tetragonal Ba2Au3Zn4Ge [No. 115], neutral antisite Au on the Zn sublattice (site 1 of 3), 30 atoms per supercell | r²SCAN | density of states within about 0.4 eV of the Fermi energy 0.408 states/eV per atom
Ru3Co2RhAl6 [Cmmm] | HSE06 | density of states within about 0.4 eV of the Fermi energy 0.297 states/eV per atom | mixing enthalpy with respect to P4/mmm RuCoAl2 and P4/mmm RuRhAl2 6.006 meV per atom
monoclinic Sr6AgIn [No. 12], neutral vacant Ag site, 32 atoms per supercell | PBEsol | density of states within about 0.4 eV of the Fermi energy 1.016 states/eV per atom
Ti2InN [P63/mmc], As substituting for In, 12.5% As | PBEsol | density of states within about 0.4 eV of the Fermi energy 0.551 states/eV per atom
RuCo2Ni2Si10 [I4/mmm], Sn substituting for Si (next to 2 Co, 2 Ni and 6 Si), 10% Sn | rVV10 | density of states within about 0.4 eV of the Fermi energy 0.322 states/eV per atom
hexagonal BaSr2Ag6 [No. 191], neutral vacant Sr site, 27 atoms per supercell | r²SCAN | density of states within about 0.4 eV of the Fermi energy 0.355 states/eV per atom
FeB-type YCu [No. 62], neutral interstitial Cu, 32 atoms per supercell | HSEsol | density of states within about 0.4 eV of the Fermi energy 0.569 states/eV per atom
rhombohedral Mg4Rh2AuCu [No. 166], neutral vacant Au site, 32 atoms per supercell | r²SCAN | density of states within about 0.4 eV of the Fermi energy 0.357 states/eV per atom
orthorhombic Pd8AuSn2 [No. 71] | HSE06 | density of states within about 0.4 eV of the Fermi energy 0.279 states/eV per atom
Au3In4Sn2 [P-3m1], neutral Au-on-Sn antisite, 36-atom cell | PBEsol | density of states within about 0.4 eV of the Fermi energy 0.355 states/eV per atom
orthorhombic NbRuRhPt [No. 47], neutral vacant Rh site, 32 atoms per supercell | PBEsol | density of states within about 0.4 eV of the Fermi energy 0.672 states/eV per atom
monoclinic CaCu4In8 [No. 12], neutral antisite Ca on the In sublattice (10-fold site), 26 atoms per supercell | r²SCAN | density of states within about 0.4 eV of the Fermi energy 0.307 states/eV per atom
rhombohedral YZr2Cu9 [No. 166] | AM05 | density of states within about 0.4 eV of the Fermi energy 0.709 states/eV per atom
TiSn2TaS8, ultrathin sheet | rev-vdW-DF2 | density of states within about 0.4 eV of the Fermi energy 0.244 states/eV per atom
rhombohedral ZrNb2N3 [No. 155], C substitutional on N, x_C = 16.7% | N12 | density of states within about 0.4 eV of the Fermi energy 0.385 states/eV per atom
kusachiite (bismuth cuprate) | PBEsol (remark: not the ground state; doubtful: the moment doesn't fit the electron count, so bands are partly filled on this k-mesh) | density of states within about 0.4 eV of the Fermi energy 0.167 states/eV per atom | spin polarization near the Fermi level 46.63 % | maximum atom-resolved spin moment 0.530 μB; vs experimental value: ordered moment 0.63 μB (for Cu, very low temperature)
orthorhombic ordered EuZn2Si1.5Ge0.5 [No. 38] | PBEsol+D3(BJ)+U | density of states within about 0.4 eV of the Fermi energy 0.283 states/eV per atom | spin polarization near the Fermi level 13.47 % | maximum atom-resolved spin moment 6.715 μB
Au7Ag5 [C2/m] | PBEsol (remark: doubtful) | density of states within about 0.4 eV of the Fermi energy 0.261 states/eV per atom
cubic zirconium trialuminide, Ta substitutional on Zr, 1 in every 8 substituted | PBEsol | density of states within about 0.4 eV of the Fermi energy 0.451 states/eV per atom
NbS [P-3m1], Hf substituting for Nb, 1 in 18 | HSE06 | density of states within about 0.4 eV of the Fermi energy 0.482 states/eV per atom
TaCo2Al [Fm-3m], Ru substituting for Co, 1 in 16 | r²SCAN+rVV10 | density of states within about 0.4 eV of the Fermi energy 0.216 states/eV per atom | spin polarization near the Fermi level 97.06 % | total spin magnetic moment of the cell 15 μB | maximum atom-resolved spin moment 1.245 μB
trigonal In3N2As [No. 156], S substitutional on N (site 1 of 2), 1 in every 8 substituted | HSEsol | density of states within about 0.4 eV of the Fermi energy 0.106 states/eV per atom
tetragonal Fe2RhAu [No. 123], neutral antisite Fe on the Rh sublattice, 32 atoms per supercell | PBEsol | density of states within about 0.4 eV of the Fermi energy 0.855 states/eV per atom | spin polarization near the Fermi level -36.33 % | total spin magnetic moment of the cell 54.17 μB | maximum atom-resolved spin moment 2.909 μB
rhombohedral RuNbO4 [No. 166], neutral vacant Nb site, 24 atoms per supercell | PBEsol | density of states within about 0.4 eV of the Fermi energy 0.196 states/eV per atom
tetragonal LaTi2Rh2 [No. 139] | PBEsol | density of states within about 0.4 eV of the Fermi energy 0.900 states/eV per atom
trigonal ordered HfTa0.5Nb1.5C3 [No. 164], neutral vacant Hf site, 36 atoms per supercell | r²SCAN+SOC | density of states within about 0.4 eV of the Fermi energy 0.256 states/eV per atom
tetragonal Li2Cd2Ti [No. 83] | WC | density of states within about 0.4 eV of the Fermi energy 0.673 states/eV per atom | spin polarization near the Fermi level 35.32 % | maximum atom-resolved spin moment 1.940 μB
hexagonal Nb2CuZn3 [No. 194], neutral vacant Nb site, 36 atoms per supercell | HSE06 | density of states within about 0.4 eV of the Fermi energy 0.477 states/eV per atom
trigonal SnGe5 [No. 164], neutral vacant Ge site (site 5 of 5), 36 atoms per supercell | r²SCAN+SOC | density of states within about 0.4 eV of the Fermi energy 0.186 states/eV per atom
tetragonal Hf2FeIr [No. 123], neutral vacant Fe site, 32 atoms per supercell | PBEsol | density of states within about 0.4 eV of the Fermi energy 0.587 states/eV per atom | spin polarization near the Fermi level 24.08 % | total spin magnetic moment of the cell 3.648 μB | maximum atom-resolved spin moment 1.141 μB
tetragonal ordered La4Si0.5Ge2.5 [No. 82], Ga substitutional on Ge (site 2 of 2), 1 in every 10 substituted | r²SCAN | density of states within about 0.4 eV of the Fermi energy 0.495 states/eV per atom
Nb4NiP [P4/mcc] | PBEsol | density of states within about 0.4 eV of the Fermi energy 0.849 states/eV per atom